Simulation summary

[DFT-r2SCAN] SiTi (Pnma, #62), interstitial helium, most stable site, He next to 4 Ti and 2 Si: Bader charge of He = -0.16 e, Bader volume of He = 4.1 Å³
[DFT-r2SCAN] Si2Zr (Cmcm, #63), He_i diffusion, at the highest saddle for diffusion along [001], He next to 2 Zr and 4 Si: Bader charge of He = -0.15 e, Bader volume of He = 3.8 Å³